DFT results

crystal  space group  theory  result
tetragonal In₃AgY₄  P4/mmm  DFT-r2SCAN  shear modulus G 31.3 GPa; modulus of elasticity 80.9 GPa; transverse contraction ratio 0.29; density 6.48 g cm⁻³; modulus of hydrostatic compression 64.5 GPa; universal anisotropy factor AU 1.2
tetragonal Ca₆As₃O₂  I4/mmm  DFT-r2SCAN  shear modulus G 32.5 GPa; modulus of elasticity 82.6 GPa; transverse contraction ratio 0.27; density 3.35 g cm⁻³; modulus of hydrostatic compression 60.1 GPa; universal anisotropy factor AU 0.28
tetragonal CdLa₂O₂Se₂  P4₂/nmc  DFT-r2SCAN  ab-plane effective electron mass 0.32 m₀; effective electron mass in the c direction 0.50 m₀
triclinic Y₂Ga₃Al₃B₈O₂₄  P1  DFT-HSE06  theoretical band-gap energy 7.12 eV
tetragonal Pd₄Mg₃Sc  P4/mmm  DFT-r2SCAN  energy width ΔE of the hyperbolic window 0.00 eV; avg. Im ε_inter for λ from 800 to 2500 nm 40
La3RuAl  P-1  DFT-r2SCAN  volume-normalized absorption cross section of a small nanosphere in water (400–700 nm) 15 μm²/μm³; volume-normalized absorption cross section of a small nanosphere in water (700–1350 nm) 4.7 μm²/μm³
tetragonal PtMnBiO₆  P4₂nm  DFT-r2SCAN  nearest-neighbour bond length d(Mn–O) 1.94 angstrom; nearest-neighbour bond length d(Pt–O) 2.01 angstrom; nearest-neighbour bond length d(Bi–O) 2.14 angstrom
trigonal Zr₆CN₂  P3̄1m  DFT-r2SCAN  unscreened free-carrier plasma energy ħω_p 3.08 eV; lowest volume plasmon energy Ep 16.17 eV; αs (opaque sample) 51 %; T_vis of a 10 nm film 32 %; energy width ΔE of the hyperbolic window 0.00 eV; avg. Im ε_inter for λ from 800 to 2500 nm 23
Sr9Sn3N2  P-3m1  DFT-r2SCAN  ħω_p 1.88 eV; root-mean-square Fermi velocity 2.94 ×10⁵ m/s; product of resistivity and mean free path 47.0 ×10⁻¹⁶ Ω m²; plasma frequency along the direction where it is lowest 1.76 eV; maximum plasma frequency 1.93 eV; product of bulk resistivity and mean free path (ρ0λ) along the optimal axis 44.0 ×10⁻¹⁶ Ω m²
monoclinic PtPdNi₂V  P2₁/m  DFT-r2SCAN  N(EF) including spin-orbit coupling 0.72 per eV per atom
RhPd5In2  Pbam  DFT-r2SCAN  theoretical band-gap energy 0.00 eV
monoclinic Sc₈Se₃S₄  C2/m  DFT-r2SCAN  average volume per atom 19.7 Å³ per atom
double perovskite TaInSr₂O₆  -  DFT-r2SCAN  effective electron mass at 15° to the ab-plane normal 0.72 m₀; me*[010] 0.76 m₀; conduction-band effective mass at 15° from the a axis 0.93 m₀
orthorhombic OsPr₃  Pnma  DFT-r2SCAN  average volume per atom 30.4 Å³ per atom
monoclinic AuNaRbAs  P2₁/m  r²SCAN+rVV10 shifted to the HSE06 gap  theoretical onset–gap separation (E_onset − E_gap) 0.39 eV; absorption threshold for vertical transitions at α = 10 μm⁻¹ 1.46 eV; direct optical absorption coefficient α at λ = 589 nm 18 per μm; η_max of an ideal 0.5 μm thick solar cell (direct transitions only) 21.4 %
monoclinic TaAg₇S₆  Pc  DFT-HSE06  theoretical band-gap energy 1.69 eV
triclinic C₂₀H₂₀Cl₂N₄PtS₄  P1̄  r²SCAN+rVV10  nearest-neighbour bond length d(N–H) 1.04 angstrom; nearest-neighbour bond length d(H–C) 1.08 angstrom; nearest-neighbour bond length d(N–C) 1.35 angstrom; nearest-neighbour bond length d(C–S) 1.71 angstrom; nearest-neighbour bond length d(H–Cl) 2.09 angstrom; nearest-neighbour bond length d(Pt–S) 2.32 angstrom
SnGeF6  Fm-3m  DFT-r2SCAN  shear modulus G 15.5 GPa; modulus of elasticity 42.7 GPa; transverse contraction ratio 0.38; density 3.45 g cm⁻³; modulus of hydrostatic compression 58.4 GPa; universal anisotropy factor AU 13
triclinic C₁₃H₁₃CuKN₂O₃S  P1̄  r²SCAN+rVV10 shifted to the HSE06 gap  refractive index in the long-wavelength limit 1.78; high-frequency dielectric constant 3.18; n(589 nm) 1.83; long-wavelength Δn 0.419; Δn(589 nm) 0.477; reciprocal dispersive power 20
monoclinic Ca₄BaSe₅  C2/m  r²SCAN+rVV10  elastic constant C46 -9.0 GPa
hexagonal Zn₄LaBa  P6/mmm  DFT-r2SCAN  shear modulus G 8.5 GPa; modulus of elasticity 23.8 GPa; transverse contraction ratio 0.40; density 5.86 g cm⁻³; modulus of hydrostatic compression 38.8 GPa; universal anisotropy factor AU 3.0
tetragonal AlFeHf₄  P4/mcc  DFT-r2SCAN  ρλ product along the least favorable axis 29.2 ×10⁻¹⁶ Ω m²
monoclinic Mn₃OF₅  C2/m  r²SCAN+U  b-axis hole effective mass 4.4 m₀; effective hole mass along a direction tilted 6° from the c axis 4.6 m₀; hole effective mass mh* at 6° from the (100) normal 49 m₀
orthorhombic Al₃Cu₂La  Cmcm  DFT-r2SCAN  theoretical band-gap energy 0.00 eV
monoclinic PbLiKSe₂  C2/m  DFT-HSE06  theoretical smallest direct gap 2.15 eV; theoretical band gap including spin-orbit coupling 1.88 eV; theoretical lowest direct bandgap including spin-orbit interaction 1.96 eV
cubic GaHfPt₂  Fm3̄m  DFT-r2SCAN  ε1 at 633 nm -5.4; absorptive part ε2 of the complex permittivity for 633 nm light 7.4
orthorhombic Fe₂CaGe₃  Cmcm  DFT-r2SCAN  total magnetic moment per atom 0.00 μB/atom
hexagonal Fe₃VZr₂  P6₃/mmc  DFT-r2SCAN  magnetization 0.48 T; spin polarisation P(EF) 25 %
tetragonal Ag₃PtPd₁₂  P4/mmm  DFT-r2SCAN  total magnetic moment per atom 0.23 μB/atom
hexagonal InPtHf  P6̄2c  DFT-r2SCAN  average volume per atom 19.1 Å³ per atom
tetragonal NbAmNaKO₅  P4/nmm  r²SCAN shifted to the HSE06 gap  refractive index in the long-wavelength limit 1.85; high-frequency dielectric constant 3.42; n(589 nm) 1.88; long-wavelength Δn 0.023; Δn(589 nm) 0.029; reciprocal dispersive power 43
monoclinic GaNiLa₂O₆  C2/m  r²SCAN+U  effective valence band density of states (300 K) 1.9e+19 per cm³; E(VB) − E(VB−1) in the spin channel of the valence-band maximum 0.81 eV; energy distance to the opposite-spin VBM 0.81 eV